DFT results

Formula & Case & Functional & Remark & Thermodynamically stable charge state with E$_{F}$ at the valence band maximum of amorphous In$_{3}$GaZn$_{2}$O$_{8}$ [e] & q at E$_{F}$ = E$_{CBM}$ of amorphous In$_{3}$GaZn$_{2}$O$_{8}$ [e] \\
\hline
Mg replacing In near the interface of an amorphous Al$_{2}$O$_{3}$ layer on amorphous In$_{3}$GaZn$_{2}$O$_{8}$ & at a depth of 2.4 Å in amorphous In$_{3}$GaZn$_{2}$O$_{8}$ from interface 1 & r²SCAN & one site in one model; shallow levels aren't counted; includes a wider rearrangement of the stack & 1 & -1 \\
Mg on In's site near the interface of amorphous HfO2 on amorphous In3GaZn2O8 & 3.2 Å into the amorphous In3GaZn2O8 from interface 1 & HSE & one site in one model; shallow levels aren't counted & 1 & -1 \\